Simulation summary

## IrPd2Au3 [C2/m], -2.4% biaxial strain in the (100) plane
DFT (PBEsol) results
computed band gap: 0.00 eV

## Sc2Te3, 2D slab, -2% uniaxial strain along the shortest lattice vector
hybrid DFT (HSE06) results
computed band gap: 1.14 eV